First-principles data

DFT (r2SCAN) gives an O atom (bonded to 3 In and 1 Ga at 1.89 to 2.23 Å) in amorphous indium gallium oxide with an atomic In:Ga ratio of 1:2 (defect-free, quenched sample 6) (remark: such values missed their lab check; a learned potential made the glass) a NQCC C_Q for ¹⁷O of 1.34 MHz and an EFG asymmetry parameter η of 0.67. HSE06 on r2SCAN geometries predicts that an O atom (bonded to 3 In at 2.08 to 2.16 Å) in amorphous indium zinc oxide with an atomic In:Zn ratio of 1:1 (defect-free, quenched sample 7) (remark: such values missed their lab check; a learned potential made the glass) has a NQCC C_Q for ¹⁷O of 4.54 MHz. DFT (r2SCAN) predicts that an O atom (bonded to 4 Zn; 3.29 Å from the defect) at an O vacancy (charge +2; the missing O was bonded to 2 In and 2 Zn; nearest metals Zn at 1.8 Å, In at 2.6 Å, Zn at 2.6 Å, In at 2.7 Å and In at 3.4 Å) in amorphous In-Ga-Zn oxide (In:Ga:Zn = 2:1:3) (remark: such values missed their lab check; a learned potential made the glass; includes a lasting rearrangement of the glass) has a NQCC C_Q for ¹⁷O of 2.85 MHz and an EFG asymmetry parameter η of 0.55. LAK on r2SCAN geometries gives an O atom (neighbours Ga at 1.83 Å (which has 4 O), Ga at 1.89 Å (4 O), In at 2.18 Å (4 O); 3.29 Å from the defect) at interstitial H (charge -1; as H on metal; nearest metals In at 1.8 Å, Ga at 2.5 Å, Ga at 2.7 Å, Ga at 2.9 Å and Ga at 3.0 Å) in amorphous indium gallium oxide with an atomic In:Ga ratio of 1:5 (remark: such values missed their lab check; a learned potential made the glass; usually not the lowest form at this charge) a NQCC C_Q for ¹⁷O of 4.46 MHz and an EFG asymmetry parameter η of 0.80. HSE06 on r2SCAN geometries gives an O atom (bonded to 2 In and 1 Ga; 2.63 Å from the defect) at an O vacancy (charge +2; the missing O was bonded to 4 In; nearest metals In at 2.3 Å, In at 2.4 Å, In at 2.6 Å, In at 2.7 Å and Ga at 3.3 Å) in non-crystalline In–Ga–Zn oxide with [In]:[Ga]:[Zn] = 3:2:1 (remark: such values missed their lab check; a learned potential made the glass; the structure isn't a minimum in HSE06) a NQCC C_Q for ¹⁷O of 5.65 MHz. HSE06 on r2SCAN geometries gives an O atom (bonded to 3 Zn; 3.18 Å from the defect) at an O vacancy with one H 2.4 Å away (charge -1; as H on metal; the missing O was bonded to 1 Ga and 3 Zn; the metals nearest to the vacant site are Zn at 1.6 Å, Ga at 1.8 Å, Zn at 2.0 Å, Zn at 2.5 Å and Zn at 3.5 Å) in amorphous gallium zinc oxide with an atomic Ga:Zn ratio of 1:2 (remark: such values missed their lab check; a learned potential made the glass; metals trap two of the electrons, and in HSE06 such forms are almost never as stable as charge +1) a NQCC C_Q for ¹⁷O of 5.09 MHz. DFT (r2SCAN) gives an O atom (bonded to 2 Ga and 1 Zn; 3.00 Å from the defect) at interstitial H (charge +1; as a hydroxyl; nearest metals Ga at 2.3 Å, Zn at 2.3 Å, Ga at 2.6 Å, Ga at 2.7 Å and Ga at 2.8 Å) in amorphous gallium zinc oxide with an atomic Ga:Zn ratio of 5:1 (remark: such values missed their lab check; a learned potential made the glass; includes a lasting rearrangement of the glass) a NQCC C_Q for ¹⁷O of 5.57 MHz and an EFG asymmetry parameter η of 0.47. DFT (r2SCAN) predicts that an O atom (bonded to 4 Zn at 1.96 to 2.01 Å) in amorphous gallium zinc oxide with an atomic Ga:Zn ratio of 1:5 (defect-free, quenched sample 5) (remark: such values missed their lab check; a learned potential made the glass) has a NQCC C_Q for ¹⁷O of 1.01 MHz and an EFG asymmetry parameter η of 0.88. LAK on r2SCAN geometries predicts that an O atom (bonded to 3 In; 3.00 Å from the defect) at an O vacancy (charge +2; the missing O was bonded to 3 In and 1 Ga; nearest metals In at 2.4 Å, In at 2.4 Å, Ga at 2.5 Å, In at 2.6 Å and Ga at 3.1 Å) in amorphous indium gallium oxide with an atomic In:Ga ratio of 1:1 (remark: such values missed their lab check; a learned potential made the glass; includes a lasting rearrangement of the glass) has a NQCC C_Q for ¹⁷O of 5.04 MHz. LAK on r2SCAN geometries predicts that an O atom (bonded to 4 In; 3.87 Å from the defect) at interstitial H (charge -1; as a hydroxyl; nearest metals In at 2.6 Å, In at 2.7 Å, In at 2.8 Å, In at 3.5 Å and In at 3.6 Å) in amorphous In2O3 (remark: such values missed their lab check; a learned potential made the glass; the structure isn't a minimum in HSE06; it may ionize in a larger cell; metals trap two of the electrons, and in HSE06 such forms are almost never as stable as charge +1; includes a lasting rearrangement of the glass) has a NQCC C_Q for ¹⁷O of 2.11 MHz. LAK on r2SCAN geometries gives an O atom (bonded to 3 In and 1 Ga; 3.13 Å from the defect) at an O vacancy holding one H (charge -1; as H on metal; the missing O was bonded to 2 In and 2 Zn; nearest metals Zn at 1.7 Å, Zn at 1.9 Å, In at 2.4 Å, Zn at 2.5 Å and Ga at 3.2 Å) in non-crystalline In–Ga–Zn oxide with [In]:[Ga]:[Zn] = 3:1:1 (remark: such values missed their lab check; a learned potential made the glass; it may ionize in a larger cell; metals trap two of the electrons, and in HSE06 such forms are almost never as stable as charge +1; includes a lasting rearrangement of the glass; the sign means little, as η is near 1) a NQCC C_Q for ¹⁷O of 2.67 MHz. DFT (r2SCAN) predicts that an O atom (bonded to 1 In and 3 Zn; 3.55 Å from the defect) at an O vacancy holding one H (charge +1; as H on metal; the missing O was bonded to 4 Zn; nearest metals Zn at 1.9 Å, Zn at 1.9 Å, Zn at 2.0 Å, Zn at 2.5 Å and Zn at 3.5 Å) in amorphous indium zinc oxide with an atomic In:Zn ratio of 1:2 (remark: such values missed their lab check; a learned potential made the glass) has a NQCC C_Q for ¹⁷O of 3.35 MHz and an EFG asymmetry parameter η of 0.77. DFT (r2SCAN) gives an O atom (bonded to 1 Ga and 2 Zn at 1.84 to 1.96 Å) (the lower in coupling of 2 such) in amorphous gallium zinc oxide with an atomic Ga:Zn ratio of 1:1 (defect-free, quenched sample 5) (remark: such values missed their lab check; a learned potential made the glass) a NQCC C_Q for ¹⁷O of 4.91 MHz and an EFG asymmetry parameter η of 0.49. DFT (r2SCAN) gives an O atom (bonded to 3 In and 1 Zn at 2.04 to 2.28 Å) (the lower in coupling of 2 such) in amorphous indium zinc oxide with an atomic In:Zn ratio of 2:1 (defect-free, quenched sample 7) (remark: such values missed their lab check; a learned potential made the glass) a NQCC C_Q for ¹⁷O of -1.34 MHz and an EFG asymmetry parameter η of 0.22. HSE06 on r2SCAN geometries predicts that an O atom (bonded to 3 In; to 4 In without the defect; 3.42 Å from the defect) at interstitial H (charge +1; as a hydroxyl; nearest metals In at 2.7 Å, In at 2.7 Å, In at 2.9 Å, Zn at 3.1 Å and In at 3.1 Å) in non-crystalline In–Ga–Zn oxide with [In]:[Ga]:[Zn] = 10:1:1 (remark: such values missed their lab check; a learned potential made the glass) has a NQCC C_Q for ¹⁷O of 5.78 MHz. DFT (r2SCAN) gives an O atom (bonded to 1 In, 1 Ga and 2 Zn; 2.99 Å from the defect) at interstitial H (charge -1; as H on metal; nearest metals Ga at 1.6 Å, Zn at 2.7 Å, Ga at 3.1 Å, Ga at 3.2 Å and Zn at 3.3 Å) in non-crystalline In–Ga–Zn oxide with [In]:[Ga]:[Zn] = 1:4:1 (remark: such values missed their lab check; a learned potential made the glass; usually not the lowest form at this charge; the sign means little, as η is near 1) a NQCC C_Q for ¹⁷O of 1.73 MHz and an EFG asymmetry parameter η of 0.98.